Computed values

MnPt4Pd3 (space group I4/mmm), neutral Mn vacancy, 32-atom cell
functional: HISS
density of states within about 0.4 eV of the Fermi level: 0.470 states/eV per atom
spin polarisation near the Fermi level: -41.43 %
net spin moment of the cell: 25.34 μB
largest spin moment on one atom: 4.446 μB

Sc8Ru2Al (space group Cm)
functional: HSE06
density of states within about 0.4 eV of the Fermi level: 0.519 states/eV per atom